a Ga dangling bond (backed by three N) with added H near the interface of SiO2 on the polar faces of GaN (0.7 Å into the GaN from interface 1, the Ga face, (0001), of GaN against SiO2) was studied in TASK (remark: one site in one model; shallow levels aren't counted; a lower structure may be missing; the passivant doesn't stay bonded at the defect; the defect moves or rebonds away from this site; its depth differs with its charge), where its stable charge state at the VBM of GaN equals 2 e and its most stable defect charge when the Fermi energy is at the bottom of the GaN conduction band equals 0.00 e.